BaSi2O5 [Pnma] / DFT-r2SCAN / magnetic moment: 0.00 Bohr magnetons per atom
hexagonal InZr4N3 [#194], (10-11) facet / DFT-r2SCAN / surface energy: 1.88 J/m2
Fe6IrSi [P4/mmm], (113) surface / DFT-r2SCAN / surface energy: 2.28 J/m2
Sm6MgGe2S14 [P3] / DFT-r2SCAN / electronic dielectric constant: 6.65 / lowest optical phonon frequency at Γ: 52 cm^-1 / max. Gamma-point phonon frequency (incl. LO/TO splitting): 447 cm^-1 / largest principal static dielectric constant: 19.4